Al1 In1 P1 Sb1 (space group Pmm2) by r2SCAN meta-GGA → frequency of the lowest Γ-point optical mode (negative values denote imaginary frequencies) 69.63 cm⁻¹, average lattice thermal conductivity at 300 K 22.91 W/m·K, mean κ$_{lat}$ of the monoisotopic crystal at T = 300 K 23.14 W/m·K
B2CTe (space group I-42d) by DFT (PBEsol) → frequency of the lowest Γ-point optical mode (negative values denote imaginary frequencies) 172.5 cm⁻¹